r2SCAN+SOC run on PtSn2 intermetallic (P21/c) (remark: doubtful: it includes the strain energy of another functional's geometry) finished: formation energy = -0.40 eV atom⁻¹
rMS-RPBEl run on CaScZn4 (F-43m), Hf substituting for Sc, 1 in 4 finished: substitution energy = 0.98 eV
r²SCAN run on CaWO4 (I41/a), Y substituting for Ca, 12.5% Y finished: cell parameter a = 5.248 Å, lattice constant c = 11.31 Å, average nearest-neighbor distance at the 8-coordinate dopant site = 2.366 Å, ΔV_atom/V_atom = -0.847 %
HSE06 run on Cd2Mg5ZnTe8 (Amm2) finished: formation energy = -0.86 eV atom⁻¹
HISS run on yttrium iridium germanide YIr4Ge6 (I-42m), (001) surface, thickness t = 8.9 Å (remark: doubtful: it includes the strain energy of another functional's geometry) finished: E_surf = 1.45 J m⁻²
LDA run on Sc2Te3 (C2/m), (010) surface, 12.2 Å film finished: ionization energy = 5.01 eV
r²SCAN run on ZrTiCo2Ge2 (Pmn21) finished: electronic DOS in a window of about ±0.4 eV centered on the Fermi energy = 0.703 states/eV per atom, ZrCoGe–TiCoGe mixing energy (Pnma endmembers as reference) = 16.83 meV atom⁻¹
PBEsol run on Ir3RhAl4 (I4/mmm), Zn substituting for Al, 1 in 16 finished: substitution energy = 0.92 eV
rVV10 run on calcium lead bromide Ca2PbBr6 (C2/m) finished: bulk elastic modulus = 18 GPa
MACE-MPA-0 (machine-learned potential) run on RuCu3Al6 intermetallic (P3m1), Si incorporated on the Al sublattice (site 3 of 6), site fraction 1/24 finished: substitution energy = 0.22 eV
r²SCAN run on NaGeBiTe3 (P3m1), (11-20) surface, 4.3 Å film finished: electron affinity (EA) = 3.26 eV
PBEsol run on Pt4Ni3 intermetallic (R3), neutral Pt antisite on the Ni site, 28-atom supercell, Pt-rich conditions finished: defect formation enthalpy ΔHf = 0.04 eV
HSE06 run on rubidium gallium phosphide RbGaP (C2/m), (010) surface, thickness t = 4.0 Å finished: ionization energy = 2.36 eV
HSE12 run on Ga2InAs2Sb (I-4m2), (100) surface, thickness t = 8.4 Å finished: ionization energy = 5.18 eV
r2SCAN+rVV10 run on ruthenium nickel germanide RuNiGe4 (Fmmm), neutral vacancy on the Ge sublattice, supercell size: 24 atoms, reference: pure elements finished: defect formation enthalpy ΔHf = 1.20 eV
PBEsol run on lithium barium aluminum fluoride LiBaAlF6 (P312), (11-20) surface, thickness t = 5.1 Å finished: E_surf = 0.50 J m⁻²
HSEsol run on hafnium zirconium vanadium selenide Hf2ZrVSe8 (P2/m), neutral vacancy on the Hf sublattice (site 1 of 2), calculated in a cell of 24 atoms finished: total spin magnetic moment of the cell = 1.183 μ_B, highest spin moment of any atom = 1.342 μ_B
PBEsol run on manganese iron sulfide MnFeS3 (P21/m), (010) surface, thickness t = 4.8 Å (remark: doubtful) finished: average nearest-neighbor distance ⟨dNN⟩ = 2.125 Å, height difference between the highest and lowest nuclei in the film = 3.967 Å, minimum interatomic distance = 2.082 Å
HSE06 run on mercury zinc sulfide HgZn2S3 (P3m1) finished: calculated lowest direct bandgap = 1.710 eV
r2SCAN+SOC run on Pd4AuIn3 intermetallic (P4/mmm), neutral vacancy on the In sublattice (site 3 of 3), calculated in a cell of 32 atoms finished: electronic DOS in a window of about ±0.4 eV centered on the Fermi energy = 0.373 states/eV per atom
HSE06 run on AgAlSe2 (silver aluminium diselenide) (R-3m) finished: calculated VBM–CBM gap = 1.83 eV; vs observed: AgAlSe2 (chalcopyrite, I-42d): band gap = 2.55 eV
PBEsol run on HgZn4STe4 (Imm2), (100) surface, 4.3 Å film finished: ionization energy = 5.44 eV
LDA run on CaPtZnAl2 (I4mm) finished: electronic DOS in a window of about ±0.4 eV centered on the Fermi energy = 0.490 states/eV per atom
BEEF-vdW run on hafnium niobium molybdenum nitride HfNb4MoN6 (R3), Bi incorporated on the Hf sublattice, site fraction 1/4 (remark: doubtful: it includes the strain energy of another functional's geometry) finished: substitution energy = 7.76 eV